{"formula": "SrAg2GeSeS3", "sg": "P1", "xc": "r²SCAN", "remark": "signs depend on the cell's orientation", "e21 component of the piezoelectric stress tensor [C/m²]": 0.05, "e22 component of the piezoelectric stress tensor [C/m²]": -0.10, "e23 component of the piezoelectric stress tensor [C/m²]": 0.20, "e24 component of the piezoelectric stress tensor [C/m²]": -0.06, "e25 component of the piezoelectric stress tensor [C/m²]": -0.03, "e26 component of the piezoelectric stress tensor [C/m²]": 0.01}
{"formula": "wurtzite CdTe", "xc": "r2SCAN+rVV10 and r2SCAN", "remark": "signs depend on the cell's orientation", "e15 component of the piezoelectric stress tensor [C/m²]": -0.08, "e31 component of the piezoelectric stress tensor [C/m²]": -0.09, "e33 component of the piezoelectric stress tensor [C/m²]": 0.12}
{"formula": "Ba2YScS5", "sg": "Cmc21", "xc": "r2SCAN+rVV10 and r2SCAN", "remark": "signs depend on the cell's orientation", "e15 component of the piezoelectric stress tensor [C/m²]": 0.24, "e24 component of the piezoelectric stress tensor [C/m²]": 0.08, "e31 component of the piezoelectric stress tensor [C/m²]": 0.08, "e32 component of the piezoelectric stress tensor [C/m²]": 0.21, "e33 component of the piezoelectric stress tensor [C/m²]": 0.24}
{"formula": "chalcopyrite ZnGeP2", "sg": "I-42d", "xc": "r²SCAN", "remark": "signs depend on the cell's orientation", "e14 component of the piezoelectric stress tensor [C/m²]": -0.05, "e36 component of the piezoelectric stress tensor [C/m²]": -0.10}
{"formula": "Be1 O2 Zn1", "sg": "I-42d", "xc": "r²SCAN", "remark": "signs depend on the cell's orientation", "e14 component of the piezoelectric stress tensor [C/m²]": 0.50, "e36 component of the piezoelectric stress tensor [C/m²]": 0.69}
{"formula": "Be1 Cd1 Te2", "sg": "I-42d", "xc": "r2SCAN+rVV10 and r2SCAN", "remark": "signs depend on the cell's orientation", "e14 component of the piezoelectric stress tensor [C/m²]": 0.05, "e36 component of the piezoelectric stress tensor [C/m²]": -0.02}
{"formula": "Bi2 Mg1 Ni2 Zr1", "sg": "I-42d", "xc": "r²SCAN", "remark": "signs depend on the cell's orientation", "e14 component of the piezoelectric stress tensor [C/m²]": 0.02, "e36 component of the piezoelectric stress tensor [C/m²]": 0.10}
{"formula": "O8 Ti1 V3", "sg": "P1", "xc": "r2SCAN+U and HSE06", "remark": "signs depend on the cell's orientation", "e11 component of the piezoelectric stress tensor [C/m²]": 0.14, "e12 component of the piezoelectric stress tensor [C/m²]": 0.00, "e13 component of the piezoelectric stress tensor [C/m²]": 0.08, "e14 component of the piezoelectric stress tensor [C/m²]": 0.04, "e15 component of the piezoelectric stress tensor [C/m²]": -0.08, "e16 component of the piezoelectric stress tensor [C/m²]": -0.04}
{"formula": "K1 La1 Se4 Si1", "sg": "P2_1", "xc": "r2SCAN+rVV10 and r2SCAN", "remark": "signs depend on the cell's orientation", "e14 component of the piezoelectric stress tensor [C/m²]": 0.00, "e16 component of the piezoelectric stress tensor [C/m²]": -0.02, "e21 component of the piezoelectric stress tensor [C/m²]": 0.15, "e22 component of the piezoelectric stress tensor [C/m²]": 0.75, "e23 component of the piezoelectric stress tensor [C/m²]": -0.06, "e25 component of the piezoelectric stress tensor [C/m²]": -0.02}
{"formula": "P2 S7 Zn2", "sg": "C2", "xc": "r²SCAN", "remark": "signs depend on the cell's orientation", "e14 component of the piezoelectric stress tensor [C/m²]": 0.04, "e16 component of the piezoelectric stress tensor [C/m²]": -0.15, "e21 component of the piezoelectric stress tensor [C/m²]": 0.05, "e22 component of the piezoelectric stress tensor [C/m²]": 0.06, "e23 component of the piezoelectric stress tensor [C/m²]": 0.10, "e25 component of the piezoelectric stress tensor [C/m²]": 0.00}
{"formula": "Al1 La3 Ni1 S7", "sg": "P6_3", "xc": "r2SCAN and HSE06", "remark": "signs depend on the cell's orientation", "e14 component of the piezoelectric stress tensor [C/m²]": -0.07, "e15 component of the piezoelectric stress tensor [C/m²]": 0.06, "e31 component of the piezoelectric stress tensor [C/m²]": 0.12, "e33 component of the piezoelectric stress tensor [C/m²]": -1.56}
{"formula": "Ba2 Bi1 O6 V1", "sg": "Cmc2_1", "xc": "r²SCAN", "remark": "signs depend on the cell's orientation", "e15 component of the piezoelectric stress tensor [C/m²]": -0.10, "e24 component of the piezoelectric stress tensor [C/m²]": -0.27, "e31 component of the piezoelectric stress tensor [C/m²]": 0.20, "e32 component of the piezoelectric stress tensor [C/m²]": 0.19, "e33 component of the piezoelectric stress tensor [C/m²]": 0.34}
{"formula": "Ag1 Al1 Se4 Sn1", "sg": "I-4", "xc": "r2SCAN+rVV10 and r2SCAN", "remark": "signs depend on the cell's orientation", "e14 component of the piezoelectric stress tensor [C/m²]": -0.20, "e15 component of the piezoelectric stress tensor [C/m²]": -0.01, "e31 component of the piezoelectric stress tensor [C/m²]": 0.06, "e36 component of the piezoelectric stress tensor [C/m²]": -0.20}
{"formula": "Ag2 In2 S5 Zn1", "sg": "Cm", "xc": "r²SCAN", "remark": "signs depend on the cell's orientation", "e31 component of the piezoelectric stress tensor [C/m²]": -0.20, "e32 component of the piezoelectric stress tensor [C/m²]": 0.21, "e33 component of the piezoelectric stress tensor [C/m²]": -0.03, "e35 component of the piezoelectric stress tensor [C/m²]": -0.13}
{"formula": "Ba4 Sn1 Te5", "sg": "I4", "xc": "r2SCAN+rVV10 and r2SCAN", "remark": "signs depend on the cell's orientation", "e14 component of the piezoelectric stress tensor [C/m²]": 0.08, "e15 component of the piezoelectric stress tensor [C/m²]": -0.13, "e31 component of the piezoelectric stress tensor [C/m²]": -0.08, "e33 component of the piezoelectric stress tensor [C/m²]": -0.15}
{"formula": "B2 O6 Rb1 Sb1", "sg": "Cc", "xc": "r²SCAN", "remark": "signs depend on the cell's orientation", "e31 component of the piezoelectric stress tensor [C/m²]": 0.11, "e32 component of the piezoelectric stress tensor [C/m²]": -0.25, "e33 component of the piezoelectric stress tensor [C/m²]": 0.18, "e35 component of the piezoelectric stress tensor [C/m²]": 0.09}